We ran B3LYP on K2ZnSn2Se6 (space group P4/ncc) and found that its theoretical Eg is 2.78 eV. When K2ZnSn2Se6 (tetragonal) is measured, the band gap is 1.71 eV.